Y2PbTiO6 in R32, no. 155, using the Y2PbZrO6 cell parameters
functional: DFT (r2SCAN)
calculated lowest direct band-gap energy E_dir: 1.725 eV

NbMo3C2N2 in Pm, no. 6, (010) plane strained biaxially by -0.8%
functional: optB88-vdW
density of electronic states g(E) within roughly 0.2 eV on either side of the Fermi level: 0.269 states/eV per atom

SrPbZrTiO6 in Pmm2, -1.5% uniaxial strain along [001]
functional: DFT (PBE)
V/N: 13.8 Å³/atom

Ti3MnNi2Ge3 in Amm2, no. 38
functional: DFT (PBE)
V/N: 14.1 Å³/atom